Simulation summary

Zn3Al [P4/mmm] / DFT (r2SCAN) / colour CIELAB (L*): 91 / colour CIELAB (a*): 4 / colour CIELAB (b*): -2 / colour CIELAB (C*): 5
Ti2Pd8Au [C2/m] / DFT (r2SCAN) / colour CIELAB (L*): 83 / colour CIELAB (a*): 0.00 / colour CIELAB (b*): -1 / colour CIELAB (C*): 1
Ca3Au4In2Ga2 [P-3m1] / DFT (r2SCAN) / colour CIELAB (L*): 80 / colour CIELAB (a*): 0.00 / colour CIELAB (b*): -4 / colour CIELAB (C*): 4
LaNi3Cu2 [Cmmm] / DFT (r2SCAN) / colour CIELAB (L*): 83 / colour CIELAB (a*): 1 / colour CIELAB (b*): 3 / colour CIELAB (C*): 3
UOs3 [Pm-3m] / DFT (r2SCAN) / colour CIELAB (L*): 81 / colour CIELAB (a*): 2 / colour CIELAB (b*): -2 / colour CIELAB (C*): 3
Sc5ZrPd6 [Immm] / DFT (r2SCAN) / colour CIELAB (L*): 71 / colour CIELAB (a*): 9 / colour CIELAB (b*): 28 / colour CIELAB (C*): 29
Sr2YZn6 [P6/mmm] / DFT (r2SCAN) / colour CIELAB (L*): 86 / colour CIELAB (a*): -3 / colour CIELAB (b*): 14 / colour CIELAB (C*): 14
Ir2B [Fdd2] / DFT (r2SCAN) / colour CIELAB (L*): 79 / colour CIELAB (a*): -1 / colour CIELAB (b*): 4 / colour CIELAB (C*): 4